Task: estimate the PBEsol result for a (110)-oriented surface of CoPtAuCu intermetallic [Pmm2, no. 25] (8.9 Å film).
Answer: density of electronic states g(E) within roughly 0.2 eV on either side of the Fermi level 0.908 states/eV per atom and largest on-site spin moment 1.991 μB

Task: estimate the optB88-vdW result for a (001) film of Si (about 10 Å thick) (remark: doubtful).
Answer: density of electronic states g(E) within roughly 0.2 eV on either side of the Fermi level 0.383 states/eV per atom

Task: estimate the PBEsol result for a (110)-oriented surface of manganese iron palladium silicide (MnFePdSi) [F4̄3m, no. 216] (4.1 Å film).
Answer: density of electronic states g(E) within roughly 0.2 eV on either side of the Fermi level 0.857 states/eV per atom, spin polarization near the Fermi level -11.03 % and largest on-site spin moment 3.448 μB

Task: estimate the PBEsol result for the (10-11) surface of Ni3Au2 [R-3m] (7.0 Å film).
Answer: density of electronic states g(E) within roughly 0.2 eV on either side of the Fermi level 1.391 states/eV per atom, spin polarization near the Fermi level -69.57 % and largest on-site spin moment 0.789 μB

Q: What does MS2 give for WGeSi (100) [I4mm, no. 107] (8.1 Å film)?
A: The density of electronic states g(E) within roughly 0.2 eV on either side of the Fermi level is 0.533 states/eV per atom.

Q: What does SCC-DFTB (tight binding) give for face-centered cubic Ag (001) (10.1 Å film)?
A: The density of electronic states g(E) within roughly 0.2 eV on either side of the Fermi level is 0.304 states/eV per atom.

Q: What does PBEsol give for a (101̄0)-oriented surface of AuCuSn₂ intermetallic [P3̄m1, no. 164] (11.0 Å film)?
A: The density of electronic states g(E) within roughly 0.2 eV on either side of the Fermi level is 0.468 states/eV per atom.

Q: What does LDA give for a (101̄0)-oriented surface of nickeline (NiAs) [P6₃/mmc, no. 194] (15.6 Å film)?
A: The density of electronic states g(E) within roughly 0.2 eV on either side of the Fermi level is 0.585 states/eV per atom.

Task: estimate the PBE+D3(BJ) result for barium aluminum antimonide (Ba₂AlSb) [Amm2, no. 38].
Answer: density of electronic states g(E) within roughly 0.2 eV on either side of the Fermi level 0.541 states/eV per atom and ⟨vF⟩ 2.927 10⁵ m/s

Task: estimate the LDA result for the (001) surface of rock-salt TiC [Fm-3m] (8.6 Å film).
Answer: density of electronic states g(E) within roughly 0.2 eV on either side of the Fermi level 0.180 states/eV per atom

Q: What does PBE give for a slab cut parallel to the (112̄0) plane of hafnium niobium carbide (HfNbC₂) (about 8 Å thick ({110} on the underlying cubic axes), with V for the outermost Nb)?
A: The density of electronic states g(E) within roughly 0.2 eV on either side of the Fermi level is 0.300 states/eV per atom.

Q: What does PBE give for Ta (110) [Im3̄m, no. 229] (13.9 Å film)?
A: The density of electronic states g(E) within roughly 0.2 eV on either side of the Fermi level is 1.318 states/eV per atom.

Q: What does r2SCAN give for a (001)-oriented surface of hafnium titanium carbide (Hf₂TiC₃) [I4/mmm, no. 139] (13.5 Å film)?
A: The density of electronic states g(E) within roughly 0.2 eV on either side of the Fermi level is 0.131 states/eV per atom.

Q: What does PBEsol give for Cu (001) [Fm3̄m, no. 225] (7.3 Å film)?
A: The density of electronic states g(E) within roughly 0.2 eV on either side of the Fermi level is 0.324 states/eV per atom.

Task: estimate the PBE result for a slab cut parallel to the (101̄0) plane of gold copper antimonide (AuCuSb₂) (about 11 Å thick) (remark: doubtful).
Answer: density of electronic states g(E) within roughly 0.2 eV on either side of the Fermi level 0.313 states/eV per atom

Task: estimate the PW91 result for copper oxide (CuO) [P4₂/mmc, no. 131].
Answer: density of electronic states g(E) within roughly 0.2 eV on either side of the Fermi level 0.546 states/eV per atom and ⟨vF⟩ 2.999 10⁵ m/s

Task: estimate the PBE result for a (0001)-oriented surface of Mg₃Sn intermetallic [P6₃/mmc, no. 194] (10.3 Å film).
Answer: density of electronic states g(E) within roughly 0.2 eV on either side of the Fermi level 0.358 states/eV per atom

Task: estimate the PBE result for a slab cut parallel to the (100) plane of ordered W₀.₅Mo₀.₅Si₂ (about 8 Å thick ({001} on the underlying tetragonal axes), with As for the outermost Si).
Answer: density of electronic states g(E) within roughly 0.2 eV on either side of the Fermi level 0.743 states/eV per atom

Q: What does r2SCAN give for the (11-20) surface of 6R-CaSi2 [R-3m] (9.7 Å film)?
A: The density of electronic states g(E) within roughly 0.2 eV on either side of the Fermi level is 0.314 states/eV per atom.

Task: estimate the PBEsol result for a (112̄0)-oriented surface of gallium vanadium carbide (GaVC₂) [P3m1, no. 156] (8.4 Å film).
Answer: density of electronic states g(E) within roughly 0.2 eV on either side of the Fermi level 0.378 states/eV per atom

Q: What does PBE give for tin cadmium telluride (SnCd₂Te₃) [I4/mmm, no. 139]?
A: The density of electronic states g(E) within roughly 0.2 eV on either side of the Fermi level is 0.279 states/eV per atom.

Q: What does WC give for NaYBi [I4/mmm]?
A: The density of electronic states g(E) within roughly 0.2 eV on either side of the Fermi level is 0.450 states/eV per atom.

Task: estimate the PBEsol result for hcp Pb (0001) (17.9 Å film).
Answer: density of electronic states g(E) within roughly 0.2 eV on either side of the Fermi level 0.502 states/eV per atom

Task: estimate the r2SCAN result for a (001)-oriented surface of titanium molybdenum silicide (Ti₂MoSi₆) [C222, no. 21] (6.5 Å film).
Answer: density of electronic states g(E) within roughly 0.2 eV on either side of the Fermi level 0.792 states/eV per atom